- Al2Te3 (I4_1md, tetragonal): vdW-DF-cx (remark: doubtful: it includes the strain energy of another functional's geometry) heat of formation -0.4 eV per atom [measured: Al2Te3 (phase not stated): formation enthalpy -78 kcal/mol (298 K, combustion microbomb calorimetry)]
- Cs2SeTe2 (Cmc2_1, orthorhombic): MACE-MPA-0 (machine-learned potential) (remark: doubtful: it relaxed to a cell whose proportions differ from the given one's by over 8%) heat of formation -0.8 eV per atom
- Co3Cu (R-3m): HSE06 (remark: doubtful: it includes the strain energy of another functional's geometry) heat of formation 0.0 eV per atom
- Cu3AsTe4 (Pmn21): BEEF-vdW (remark: doubtful: it includes the strain energy of another functional's geometry) heat of formation 0.0 eV per atom
- ZrNbGa (I4/mmm, tetragonal): HSE06 (remark: doubtful: it includes the strain energy of another functional's geometry) heat of formation -0.5 eV per atom
- TaPd2 (I4/mmm, tetragonal): PET-MAD-S 1.6 (machine-learned potential) heat of formation -0.4 eV per atom
- Cd2ZnSeSTe (Cm): MACE-MPA-0 (machine-learned potential) heat of formation -0.5 eV per atom
- MoInO4 (C2/c): PBEsol heat of formation -1.8 eV per atom